Computed values

## D019 MoCo3, Na substituting for Co, 1 in 18
r2SCAN results
remark: doubtful
near-Fermi-level density of states (DOS, window half-width ≈ 0.4 eV): 0.771 states/eV per atom
electron spin polarization in an energy window around E_F: -4.58 %
net spin magnetization integrated over the cell: 9.443 μB
largest local magnetic moment (spin contribution): 1.130 μB

## A15 Mo₃Si (space group Pm-3n)
HSE06 results
near-Fermi-level density of states (DOS, window half-width ≈ 0.4 eV): 0.367 states/eV per atom